{"compound": "orthorhombic PbHgO2", "space_group": "Pmma", "method": "r2SCAN+rVV10", "theoretical band gap [eV]": 0.00}
{"compound": "TiSi2C3", "space_group": "P3m1", "system": "-0.75% biaxial strain in the (0001) plane", "method": "DFT (PBEsol)", "volume [Å³/atom]": 11.1}
{"compound": "rhombohedral TlVC2", "space_group": "R3m", "method": "PET-MAD-S 1.6 (machine-learned potential)", "remark": "without LO-TO splitting", "highest zone-center phonon [cm-1]": 770}
{"compound": "rhombohedral BeGeS3", "space_group": "R3m", "system": "-2.4% biaxial strain parallel to (0001)", "method": "PBE+D3(BJ)", "volume [Å³/atom]": 17.9}